DFT results

Q: What does TASK give for InS (Pnnm)?
A: The calculated excess of the least direct gap over the band gap in TASK is 0.30 eV.

Q: What does TASK give for orthorhombic CaTiO3 (Pnma)?
A: The calculated excess of the least direct gap over the band gap in TASK is 0.00 eV.